Computed values

## HfSn$_{2}$Se$_{6}$ (C2/m)
rVV10 results
average volume per atom: 26.8 Å³/atom

## RbScIn$_{2}$Cl$_{6}$ (R3)
PBEsol results
a: 7.598 Å
unit-cell parameter c: 18.94 Å
ρ: 3.014 g/cm3
average nearest-neighbor distance ⟨d$_{NN}$⟩: 2.665 Å

## KNa$_{2}$P (Pmmn), +1.5% biaxial strain in (001), no Poisson relaxation
LDA results
calculated E$_{g}$: 0.15 eV

## Heusler TiPd$_{2}$In
r2SCAN results
density of states N(E) averaged over approximately E$_{F}$ ± 0.2 eV: 0.803 states/eV per atom
avg. Fermi velocity v$_{F}$: 3.200 10⁵ m/s
ħω_p (directional average): 3.850 eV
direction-averaged ρλ: 11.80 10⁻¹⁶ Ω m²

## Rb$_{2}$TeCl$_{2}$Br$_{4}$ (I4/m)
r2SCAN results
average volume per atom: 33.9 Å³/atom

## Ba2AlTaO6 (Fm-3m)
SevenNet-l3i5 (machine-learned potential) results
formation enthalpy: -2.99 eV per atom

## LaZnN (P42/mmc)
HSE06 results
calculated E$_{g}$: 0.00 eV

## In$_{6}$N$_{2}$P$_{2}$SbAs (P1)
MACE-MPA-0 (machine-learned potential) results
formation enthalpy: -0.03 eV per atom

## CsCl-type CoSi (Pm-3m), under uniaxial strain of +1% in the [001] direction, other dimensions fixed
HSE06 results
density of states N(E) averaged over approximately E$_{F}$ ± 0.2 eV: 0.103 states/eV per atom
spin polarization near the Fermi level: 46.20 %
maximum atom-resolved spin moment: 1.082 μB
energy relative to the unstrained structure: 0.902 meV atom⁻¹
uniaxial normal stress (compression negative): 3.014 GPa

## Hg$_{7}$S$_{2}$Se$_{3}$Te$_{2}$ (R3m)
WC results
remark: doubtful: it includes the strain energy of another functional's geometry
formation enthalpy: -0.22 eV per atom

## W6PtGa (Pm-3)
r2SCAN results
average volume per atom: 15.5 Å³/atom

## BeGePAs (I2$_{1}$2$_{1}$2$_{1}$), using the BeSnPAs cell parameters
HSE06 results
calculated E$_{g}$: 1.56 eV

## BaCuAlSi$_{2}$ (I-4m2)
N12-SX results
calculated E$_{g}$: 0.00 eV

## Sr$_{2}$GeO$_{4}$ (I4/mmm), -1% (001) biaxial strain
PBEsol results
lowest zone-centre optic mode frequency (negative when imaginary): 130.9 cm⁻¹
direction-averaged optical dielectric constant: 4.082
n$_{avg}$ (long-wavelength limit, mean over directions): 2.020
optical birefringence (extraordinary minus ordinary): 0.001

## Hf$_{4}$PdAg (Cmmm)
HISS+SOC results
average volume per atom: 20.1 Å³/atom

## Ba6Sr2MgCa3 (Imm2), +1.5% uniaxial strain along [100], other dimensions held
HSE06 results
energy relative to the unstrained structure: 0.799 meV atom⁻¹
uniaxial normal stress (compression negative): 0.288 GPa